AuAl2 in Fm-3m, No. 225, interstitial S, energetically preferred kick-out site, S on the Au site with the Au atom pushed off-lattice, S coordinated by 4 Al / r2SCAN / nearest S–Al separation: 2.43 Å / distance from S to the nearest ideal Au lattice site (vacant): 0.66 Å